| Formula | Space group | lab value | Functional | Computed E$_g$ (direct) [eV] |
|---|---|---|---|---|
| antifluorite dimagnesium germanide | Fm$\bar{3}$m | smallest direct gap = 1.64 eV | GGA-PBE | 0.965 |
| rhombohedral ScGaAlInO$_6$ | R3 | - | SCAN | 3.983 |
| tetragonal HfZr$_3$O$_8$ | I$\bar{4}$2m | - | GGA-PBEsol | 4.200 |
| Ga5AlP6 | P3m1 | - | HSE06@PBE | 2.565 |